| formula | system | method | remark | sum of the two in-plane components of the infrared intensity per cell [km/mol] |
|---|---|---|---|---|
| α-cristobalite SiO2(101) with 4.9 single silanols per nm² | band of the bend of OH bonded to Si (mixed with the Si-O stretch of OH bonded to Si; one mode per cell) at the reacting site after the step O-HfCl3* + H2Se → O-HfCl2(SeH)* + HCl (earlier: HfCl4 binds at O-H and loses Cl as HCl), 1.6 nm² cell | GGA-PBEsol | not checked against measurements; the product may have lower forms; rough, from few k-points | 28 |